Computed values

- ordered Sn₀.₅Ge₀.₂Si₀.₃ [Imm2]: WC (remark: doubtful: it includes the strain energy of another functional's geometry) formation enthalpy 0.12 eV per atom
- scheelite-type WBaO₄ [I4₁/a], -3% biaxial strain in the (001) plane: r²SCAN ε⊥ (normal to the (001) plane) 3.280 %
- In₄Ca₂S₅O₃ [Cm]: PBEsol hole effective mass (harmonic mean over directions) 0.709 m_e, GH 30.82 GPa, Young's modulus (Voigt–Reuss–Hill average) 81.40 GPa, highest zone-center phonon frequency of the computed cell 471.2 1/cm, ν_VRH 0.320, longitudinal sound velocity vl (polycrystalline) 5.015 km/s
- Ta2MoSi6 [C222]: PET-OMat-S (machine-learned potential) minimum optical phonon frequency ω_min at the Γ point (imaginary modes negative) 127.2 1/cm